DFT results

At the r²SCAN level, amorphous hafnium zirconium oxide (Hf0.95Zr0.05O2) (remark: a learned potential made the glass) shows an εs of 19.3.
According to r²SCAN, amorphous Bi0.5Pb0.5O1.25 (remark: a learned potential made the glass) has an εs of 19.5.
At the r²SCAN level, amorphous silicon calcium boron oxynitride (Si0.52Ca0.36B0.12O0.757N0.548) (remark: a learned potential made the glass) shows an εs of 9.54.
At the r²SCAN level, amorphous Al0.47Ta0.33La0.2O1.83 (remark: a learned potential made the glass) shows an εs of 14.6.
According to r²SCAN, amorphous Zr0.63Si0.29Y0.08O1.96 (remark: a learned potential made the glass) has an εs of 14.6.
According to r²SCAN, amorphous Zn45In21Sn18W16 oxide (remark: a learned potential made the glass) has an εs of 16.5.
At the r²SCAN level, amorphous Hf0.53Nb0.25La0.22O2.02 (remark: a learned potential made the glass) shows an εs of 21.0.
At the r²SCAN level, amorphous zirconium aluminum hafnium yttrium oxynitride (Zr0.47Al0.31Hf0.11Y0.11O1.486N0.203) (remark: a learned potential made the glass) shows an εs of 19.4.
According to r²SCAN, amorphous Sc50Y50 oxide (remark: a learned potential made the glass) has an εs of 19.3.
According to r²SCAN, amorphous Si0.38C0.36H0.2O0.06 (ρ = 2.075 g/cm³) (remark: a learned potential made the glass) has an εs of 8.30.
According to r²SCAN, amorphous Zn64Zr25Ga11 oxide (remark: a learned potential made the glass) has an εs of 16.6.
According to r²SCAN, amorphous Ti0.49Ge0.15Te0.36Ox (remark: a learned potential made the glass) has an εs of 20.5.
At the r²SCAN level, amorphous Ta0.68Nb0.24La0.08O2.42 (remark: a learned potential made the glass) shows an εs of 20.2.
At the r²SCAN level, amorphous silicon aluminum oxynitride (Si0.63Al0.37O0.761N0.703) (remark: a learned potential made the glass) shows an εs of 8.02.
According to r²SCAN, amorphous Y0.94Hf0.06Ox (remark: a learned potential made the glass) has an εs of 18.2.
According to r²SCAN, amorphous Se0.48As0.37In0.15 (remark: a learned potential made the glass) has an εs of 15.5.
According to r²SCAN, amorphous Ge15Se85 (remark: a learned potential made the glass) has an εs of 8.30.
According to r²SCAN, amorphous Ge27Sb19Se54 (remark: a learned potential made the glass) has an εs of 19.3.
According to r²SCAN, amorphous Al0.36La0.36Hf0.22Ti0.06O1.64 (remark: a learned potential made the glass) has an εs of 17.3.
According to r²SCAN, amorphous Si0.63P0.21Zn0.09La0.07O1.98 (remark: a learned potential made the glass) has an εs of 5.34.
According to r²SCAN, amorphous Zr0.66Ge0.25Pb0.09O1.91 (remark: a learned potential made the glass) has an εs of 18.6.
According to r²SCAN, amorphous Zr61Si39 oxide (remark: a learned potential made the glass) has an εs of 14.3.
At the r²SCAN level, amorphous silicon barium zirconium oxynitride (Si0.63Ba0.27Zr0.1O1.216N0.343) (remark: a learned potential made the glass) shows an εs of 9.72.
According to r²SCAN, amorphous Pb0.36La0.14Te0.5O1.57 (remark: a learned potential made the glass) has an εs of 18.1.
At the r²SCAN level, amorphous Si-Te-As (30 at.% Te and 20 at.% As, balance Si) (remark: a learned potential made the glass) shows an εs of 12.3.
According to r²SCAN, amorphous Si0.81Li0.12B0.07Ox (remark: a learned potential made the glass) has an εs of 4.52.
At the r²SCAN level, amorphous Se0.55Ge0.25As0.14Te0.06 (remark: a learned potential made the glass) shows an εs of 11.6.
According to r²SCAN, amorphous Hf0.9Al0.1Ox (remark: a learned potential made the glass) has an εs of 17.8.
At the r²SCAN level, amorphous Ta0.59La0.36Hf0.05O2.11 (remark: a learned potential made the glass) shows an εs of 20.1.
According to r²SCAN, amorphous Si0.64B0.24Al0.07Zn0.05O1.79 (remark: a learned potential made the glass) has an εs of 4.12.
At the r²SCAN level, amorphous Sn0.57Al0.35In0.08O1.78 (remark: a learned potential made the glass) shows an εs of 12.6.
At the r²SCAN level, amorphous Hf0.62Y0.19Mg0.13Al0.06O1.75 (remark: a learned potential made the glass) shows an εs of 17.8.